First-principles data

tetragonal Al2 Mg1 O4 (space group No. 141), platinum-for-aluminum substitution, 1 in 8
functional: HSE06
ΔE_sub: 8.09 eV

tetragonal Bi2 K2 Sc2 Se1 (space group No. 139), antimony-for-selenium substitution, 1 in 5
functional: TM
remark: doubtful: it includes the strain energy of another functional's geometry
ΔE_sub: 2.79 eV

monoclinic F2 O3 Sr4 (space group No. 12), (0 0 1) facet, 15.3 Å film
functional: HSE12
ionization energy: 5.78 eV

monoclinic ordered FrNa1.5Li0.5P (space group No. 6)
functional: PET-MAD-S 1.6 (machine-learned potential)
Voigt–Reuss–Hill shear modulus: 6.75 GPa
polycrystalline Young's modulus (Hill): 18.05 GPa
max. Γ phonon freq. (computed cell): 310.1 cm^-1
mixing enthalpy with respect to Pmmn FrNa2P and Pmmn FrLi2P: 27.81 meV per atom
Poisson's ratio (Hill): 0.336
speed of sound (longitudinal, polycrystalline): 2.629 km s⁻¹

Ir2Si (space group Fm-3m), (111) surface, 12.9 Å film
functional: r2SCAN+SOC
average DOS within approximately ±0.2 eV of the Fermi level: 0.800 states/eV per atom

tetragonal Ge2 Nb1 Ru3 (space group No. 123), (1 1 0) facet, 4.2 Å film
functional: r²SCAN
average DOS within approximately ±0.2 eV of the Fermi level: 0.943 states/eV per atom

InAl3PSb3 (space group Pmm2), neutral Sb vacancy (site 2 of 3), 32-atom cell, from the pure elements
functional: r²SCAN
remark: doubtful: the cell, or its vacuum, may be too small for this result
formation energy E_f: 2.41 eV

tetragonal Ba2 Ca2 O1 P2 (space group No. 139)
functional: HSE06
density: 3.993 g cm⁻³
mean nearest-neighbor separation: 2.696 Å
lattice constant a: 4.646 Å
c: 16.67 Å
mean interatomic distance between calcium and its 2 nearest neighbouring atoms: 2.323 Å

In3Ga3N3PAs2 (space group P1)
functional: GGA-PBEsol
cell volume per atom: 18.4 Å3/atom

monoclinic ordered In0.5Ga0.375Al0.125Sb (space group No. 8), neutral indium-on-gallium antisite defect (site 3 of 3), 32-atom cell, from the pure elements
functional: r2SCAN+rVV10
remark: doubtful: it includes the strain energy of another functional's geometry
formation energy E_f: -0.11 eV

tetragonal Co3 Ga2 (space group No. 123)
functional: GGA-PBEsol
magnetization M: 0.42 μ_B/atom

monoclinic Ge1 O3 Sn1 (space group No. 14), sheet, 1 layer
functional: HSE06
theoretical energy band gap: 3.39 eV